Simulation summary

crystal  symmetry  theory  result
Rh2SnZr  Pmmn  r2SCAN meta-GGA  absorptive part ε_2 of the interband dielectric function averaged from 800 to 2500 nm 21
CoCr2Pt8  C2/m  r2SCAN meta-GGA  magnitude of the Cr spin magnetic moment with spin-orbit coupling 2.98 Bohr magnetons; magnitude of the Co spin magnetic moment with spin-orbit coupling 2.24 Bohr magnetons; magnitude of the Pt spin magnetic moment with spin-orbit coupling 0.12 Bohr magnetons
FeVF6  R-3  r²SCAN+U  shear modulus 38.4 GPa; elastic modulus 80.8 GPa; ν 0.05; crystal density 3.66 g/cm3; bulk modulus (K) 24.4 GPa; universal anisotropy index A^U 3.6
Zr3Cu4Ge2  P-62m  r2SCAN meta-GGA  Zr 4d partial density of states at the Fermi level per eV per Zr atom 0.73; Cu 3d partial density of states at the Fermi level per eV per Cu atom 0.10; Ge 4s partial density of states at the Fermi level per eV per Ge atom 0.007; Ge 4p partial density of states at the Fermi level per eV per Ge atom 0.11
Ba2CF2N2  P-3m1  r2SCAN meta-GGA  V_zz(Ba) 6.52 ×10²¹ V/m²; EFG asymmetry parameter η at the Ba site 0.00; magnitude of C_Q(Ba) 37.2 MHz; highest ν_NQR(Ba) 18.6 MHz; V_zz(C) -4.04 ×10²¹ V/m²; EFG asymmetry parameter η at the C site 0.00
ordered SrTe0.8S0.2  I4/mmm  r²SCAN + SOC  energy separation of the spin-split valence bands 0.00 meV; coefficient α of the SOC-induced valence-band spin splitting 0.00 eV Å; spin-orbit-induced spin splitting in the conduction band 0.00 meV; linear spin-splitting coefficient of the conduction band 0.00 eV Å
C4H17N8O4PS2  P-1  r²SCAN+rVV10  nearest-neighbour bond length d(H–O) 0.97 Å; nearest-neighbour bond length d(H–N) 1.01 Å; nearest-neighbour bond length d(C–N) 1.31 Å; nearest-neighbour bond length d(H–P) 1.41 Å; nearest-neighbour bond length d(P–O) 1.53 Å; nearest-neighbour bond length d(C–S) 1.68 Å
AmBe2O7Si2  Pmn2_1  r2SCAN meta-GGA  CBM effective mass 0.43 m_e
I5PSc4  C2/m  r²SCAN+rVV10  ε″ (interband, 0.5 eV) 4.5; ε″ (interband, 0.75 eV) 2.3; ε″ (interband, 1 eV) 5.1; ε″ (interband, 1.25 eV) 5.2; ε″ (interband, 1.5 eV) 8.9; ε″ (interband, 2 eV) 5.6
CoMn2V  Fm-3m  r2SCAN meta-GGA  cell volume per atom 12.5 Å³ per atom
Cs2ScI5  I4mm  r²SCAN + SOC  energy separation of the spin-split valence bands 0.00 meV; spin-orbit-induced spin splitting in the conduction band 0.00 meV
TlNbF6  R-3  r²SCAN shifted to the HSE06 gap  static refractive index n(0) 1.60; high-frequency dielectric constant 2.55; real refractive index (589 nm) 1.62; Δn (long-wavelength limit) 0.017; birefringence (λ = 589 nm) 0.019; Abbe number V_d 36
BaNiS4Sc2  Cmcm  r²SCAN shifted to the HSE06 gap  static refractive index n(0) 3.26; high-frequency dielectric constant 10.6; real refractive index (589 nm) 3.81; Δn (long-wavelength limit) 0.396; birefringence (λ = 589 nm) 1.712; optical absorption edge at 1 μm⁻¹ (direct transitions only) 0.88 eV
Na7O2I2Cl  I4/mmm  r2SCAN meta-GGA  V_zz(O) -0.177 ×10²¹ V/m²; EFG asymmetry parameter η at the O site 0.00; magnitude of C_Q(O) 0.109 MHz; highest ν_NQR(O) 0.033 MHz; V_zz(I) 0.88 ×10²¹ V/m²; EFG asymmetry parameter η at the I site 0.00
Br6K2TiTl  P-1  r²SCAN+U+rVV10  titanium site moment 0.89 Bohr magnetons
Ag3Zn  C2/m  r2SCAN meta-GGA  ε″ (interband, 3 eV) 4.3; ε″ (interband, 5 eV) 3.5
B4Eu2Rh5  Fmmm  r2SCAN meta-GGA  L* 77; CIELAB red-green coordinate a* 0.00; colour coordinate b* 8; chroma (C*_ab) 8
CeF8LaNa2  I-4m2  HSE06 hybrid DFT  theoretical energy gap 4.68 eV
Rb2Cu2Si8O19  P21/m  r²SCAN+U  formation energy per atom -2.75 eV atom⁻¹
RbCaMnCl6  C2  r²SCAN+U+rVV10  hole effective mass at 3° from [10−1] 8.6 m_e; hole effective mass along [010] 26 m_e; hole effective mass at 2° from [101] 30 m_e
thallium(I) hexafluoroantimonate (TlSbF6)  R-3m  r2SCAN meta-GGA  stiffness coefficient c11 39.5 GPa; stiffness coefficient c12 18.7 GPa; stiffness coefficient c13 10.0 GPa; stiffness coefficient c33 36.2 GPa; stiffness coefficient c44 3.8 GPa; stiffness coefficient c14 -0.3 GPa
BaF12Nb2  P1  r2SCAN meta-GGA  distance to the convex hull 26 meV per atom; cohesive energy (E_coh) 5.26 eV atom⁻¹; crystal density 3.70 g/cm3
Zr3Ru2Ga4  C2/m  r2SCAN meta-GGA  volume-normalized absorption cross section of a small nanosphere in water (400–700 nm) 14 μm²/μm³; volume-normalized absorption cross section of a small nanosphere in water (700–1350 nm) 4.8 μm²/μm³
CN2Zr3  Immm  r2SCAN meta-GGA  ε″ (interband, 0.5 eV) 44; ε″ (interband, 0.75 eV) 11; ε″ (interband, 1 eV) 12; ε″ (interband, 1.25 eV) 4.5; ε″ (interband, 1.5 eV) 2.2; ε″ (interband, 2 eV) 1.8
CuGa2Ni3  P4/mmm  r2SCAN meta-GGA  ε″ (interband, 0.5 eV) 50; ε″ (interband, 0.75 eV) 29; ε″ (interband, 1 eV) 25; ε″ (interband, 1.25 eV) 20; ε″ (interband, 1.5 eV) 18; ε″ (interband, 2 eV) 13
AgNbWO6  P-31c  r2SCAN meta-GGA  energy separation between the two highest valence bands 0.14 eV
Ba2Cu3O6  P2/m  r2SCAN meta-GGA  theoretical energy gap 0.17 eV
Ba2PPt8  Amm2  r2SCAN meta-GGA  ε″ (interband, 3 eV) 14; ε″ (interband, 5 eV) 6.1
Au3Ba2Sb4Sn  P-4m2  r²SCAN+rVV10  volume-normalized absorption cross section of a small nanosphere in water (400–700 nm) 15 μm²/μm³; volume-normalized absorption cross section of a small nanosphere in water (700–1350 nm) 5.4 μm²/μm³
AlGaPt2Y  I-4m2  r2SCAN meta-GGA  Y 4d partial density of states at the Fermi level per eV per Y atom 0.68; Pt 5d partial density of states at the Fermi level per eV per Pt atom 0.28; Ga 4s partial density of states at the Fermi level per eV per Ga atom 0.062; Ga 4p partial density of states at the Fermi level per eV per Ga atom 0.45; Al 3p partial density of states at the Fermi level per eV per Al atom 0.40
TaCoNi4  P6/mmm  r²SCAN + SOC  MAE per unit volume -0.94 MJ/m³; E_MCA -0.40 meV per magnetic atom; spin magnetization 0.20 T
NiPt2Si2  P-1  r2SCAN meta-GGA  stiffness coefficient c45 3.6 GPa; stiffness coefficient c46 0.8 GPa; stiffness coefficient c56 15.6 GPa